First-principles data

crystal; space group; measured; theory; remark; result
Ba3YRh2O9; P-3m1, no. 164; -; r2SCAN; -; "partial DOS of Ba 5d states at EF per eV and Ba atom 0.070; partial DOS of Y 4d states at EF per eV and Y atom 0.029; partial DOS of Rh 4d states at EF per eV and Rh atom 1.23; partial DOS of O 2p states at EF per eV and O atom 0.23"
Sr2InRhO5; Cmc21, no. 36; -; r2SCAN; -; "electron effective mass mn* (density of states) 0.81 m_e; conduction band effective density of states Nc at 300 K 1.8e+19 cm⁻³; E_CB2 − E_CB1 0.26 eV; hole eff. mass 5.9 m_e; density of states effective mass of holes 9.3 m_e; effective density of states at the valence band edge at 300 K 7.2e+20 cm⁻³"
Sc3TaN4; Cmmm, no. 65; -; r2SCAN; -; "interband ε2 at 0.5 eV 13; interband ε2 at 0.75 eV 3.3; interband ε2 at 1 eV 6.7; interband ε2 at 1.25 eV 9.3; interband ε2 at 1.5 eV 4.6; interband ε2 at 2 eV 1.5"
CsNaS; P4/nmm; -; r2SCAN+rVV10; -; "electric field gradient Vzz at Cs 0.93 ×10²¹ V/m²; EFG asymmetry (Cs) 0.00; Cs quadrupolar coupling magnitude 0.077 MHz; max. NQR freq. (Cs) 0.016 MHz; electric field gradient Vzz at Na 0.46 ×10²¹ V/m²; EFG asymmetry (Na) 0.00"
PuPt2GeH; Cmcm; -; r2SCAN; -; "ωp 2.53 eV; root-mean-square Fermi velocity 3.16 ×10⁵ m/s; bulk resistivity × electron mean free path 25.4 ×10⁻¹⁶ Ω m²; minimum plasma frequency 1.75 eV; max. plasma freq. 3.33 eV; resistivity × MFP along the best axis 14.7 ×10⁻¹⁶ Ω m²"
BaCaPd; P21/m, no. 11; -; r2SCAN; -; "interband ε2 at 0.5 eV 37; interband ε2 at 0.75 eV 36; interband ε2 at 1 eV 35; interband ε2 at 1.25 eV 28; interband ε2 at 1.5 eV 17; interband ε2 at 2 eV 9.8"
InGa3Sb4; P-43m, no. 215; Ga0.75In0.25Sb (alloy, F-43m): band gap 0.5 eV (polycrystal, 300 K, electrical and optical); HSE06; -; computed band-gap energy 0.5 eV
YSc2Se4; P2/m; -; r2SCAN; -; "reflectance at 450 nm 29 %; reflectance at 550 nm 21 %; reflectance at 633 nm 16 %; reflectance at 650 nm 15 %"
Hf3S; Cmcm, no. 63; -; r2SCAN; -; "electric field gradient Vzz at S -2.73 ×10²¹ V/m²; EFG asymmetry (S) 0.79; S quadrupolar coupling magnitude 4.58 MHz; max. NQR freq. (S) 2.52 MHz"
LaMnF7; P21/c, no. 14; -; HSE06; -; computed smallest direct gap 5.38 eV
ZnPd2PtO6; Cmmm, no. 65; -; r2SCAN; -; "lightness (L*) 73; a* (CIELAB colour) -2; color parameter b* 3; chroma C* 4"
Sc2SbSe; P-6m2, no. 187; -; r2SCAN; -; bulk modulus K 75 GPa
KPbMgCl6; P-31c; -; HSE06; -; "largest absolute integrated magnetization in any Pb atomic sphere 0.20 μ_B; largest absolute integrated magnetization in any Cl atomic sphere 0.11 μ_B"
CaSc3Al8; P3m1, no. 156; -; r2SCAN; -; "ε′(633 nm) -0.79; imaginary dielectric function ε2(633 nm) 25"
Bi3Sb2; Cm, no. 8; -; r2SCAN+rVV10; -; "elastic modulus c44 38.6 GPa; elastic modulus c55 27.1 GPa; elastic modulus c66 13.8 GPa; elastic modulus c15 -12.0 GPa; elastic modulus c25 11.0 GPa; elastic modulus c35 -14.3 GPa"
TaV2Fe3; P4/mmm, no. 123; -; r2SCAN; metallic, and in good metals electrons carry most of the heat; "bulk modulus divided by modulus of rigidity 1.62; vl 5.18 km s⁻¹; transverse acoustic velocity 3.01 km s⁻¹; average sound velocity 3.34 km s⁻¹; TD 421 K; amorphous limit of the lattice thermal conductivity 1.1 W m⁻¹ K⁻¹"
TaPtZn; P-62m, no. 189; -; r2SCAN; -; "ħω_p (intraband, unscreened) 3.48 eV; minimum principal-axis bare plasma energy ħω_p,min 1.85 eV; lowest-energy plasmon 15.32 eV; solar absorptance αs (opaque) 43 %; daylight transmittance of a 10 nm film 16 %; width of the energy range where the principal components of Re ε differ in sign 0.00 eV"
AcIBr2; Cmcm, no. 63; -; r2SCAN+rVV10; -; cell volume per atom 34 Å³ per atom
BaSb2Se4; P21/c, no. 14; -; r2SCAN+rVV10; -; "shear modulus 15.3 GPa; modulus of elasticity 39.4 GPa; ν 0.29; density 5.59 g/cm³; bulk modulus B 30.6 GPa; AU 0.37"
BiCoRuO6; P312; -; r2SCAN+U; -; "abs. cross section per particle volume (small sphere in water, 400–700 nm) 16 μm²/μm³; abs. cross section per particle volume (small sphere in water, 700–1350 nm) 7.2 μm²/μm³"
ScPtIn; P-62m, no. 189; -; r2SCAN; -; "per-atom electron population of the occupied Sc(3d) states 1.8; band center ε_3d − EF of occupied Sc states -2.16 eV; per-atom electron population of the occupied Pt(5d) states 9.0; band center ε_5d − EF of occupied Pt states -3.46 eV; per-atom electron population of the occupied In(5s) states 1.2; band center ε_5s − EF of occupied In states -6.09 eV"
LaFeWO6; Pc, no. 7; -; r2SCAN+U; -; "electron effective mass in a direction tilted 12 degrees from the perpendicular to the ab plane 2.1 m_e; electron effective mass along a direction 12° from [100] 2.7 m_e; electron mass parallel to the b-axis 3.4 m_e"
Th6PdSb2; P-62m; -; r2SCAN+rVV10; -; "reflectance at 450 nm 57 %; reflectance at 550 nm 67 %; reflectance at 633 nm 70 %; reflectance at 650 nm 70 %"
Hf3Pd4Sb4; I-42m; -; r2SCAN; -; "bulk modulus divided by modulus of rigidity 2.48; vl 4.28 km s⁻¹; transverse acoustic velocity 2.19 km s⁻¹; average sound velocity 2.46 km s⁻¹; TD 258 K; amorphous limit of the lattice thermal conductivity 0.60 W m⁻¹ K⁻¹"
SnH3SBr3; Pmc21, no. 26; -; r2SCAN+rVV10; -; "formation energy relative to the convex hull 25 meV/atom; E_coh 2.69 eV per atom; density 3.46 g/cm³; spin-orbit-corrected formation energy per atom -0.440 eV per atom"
AgGa2Se4; P-42m, no. 111; -; r2SCAN+rVV10; -; "partial DOS of Ag 4d states at EF per eV and Ag atom 0.35; partial DOS of Ga 4s states at EF per eV and Ga atom 0.005; partial DOS of Ga 4p states at EF per eV and Ga atom 0.032; partial DOS of Se 4p states at EF per eV and Se atom 0.71"
CaPd3Sb; Imma, no. 74; -; r2SCAN; -; "ε′(633 nm) -6.5; imaginary dielectric function ε2(633 nm) 19"
Sr2BiCu3O6; P4/mmm, no. 123; -; r2SCAN; -; electron effective mass m* 1.00 m_e
HfTiMoCu; F-43m, no. 216; -; r2SCAN; -; cell volume per atom 16 Å³ per atom
CuSc2InS4; Cmcm, no. 63; -; r2SCAN; -; "elastic modulus c44 27.0 GPa; elastic modulus c55 33.9 GPa; elastic modulus c66 47.0 GPa"
Rh2CrGa; I4/mmm, no. 139; -; r2SCAN; -; "per-atom electron population of the occupied Rh(4d) states 8.3; band center ε_4d − EF of occupied Rh states -2.90 eV; per-atom electron population of the occupied Cr(3d) states 4.8; band center ε_3d − EF of occupied Cr states -2.15 eV; per-atom electron population of the occupied Ga(4s) states 1.2; band center ε_4s − EF of occupied Ga states -7.23 eV"
In2O(PO4); P-1; -; r2SCAN; -; "per-atom electron population of the occupied O(2p) states 4.9; occupied O 2p band center relative to the valence band maximum -3.57 eV"